At the r2SCAN+D3(BJ)-ATM level, SrMg6Zn4 (P-6m2) shows a DOS within ~0.4 eV of EF of 0.348 states/eV per atom.
According to r2SCAN+rVV10, a neutral hydrogen interstitial in monoclinic Ru2Si4Zr3 (C2/m) (27-atom supercell) has a DOS within ~0.4 eV of EF of 0.466 states/eV per atom.